Within r2SCAN, P on Si's site next to Si on Hf's site in HfSiO4 [I41/amd] (charge +1, Cs symmetry) (remark: the structure may be metastable in r2SCAN) is found to have an average distance between the defect P atom and 4 neighboring O atoms of 1.535 Å and a total spin magnetic moment of 0 μ_B.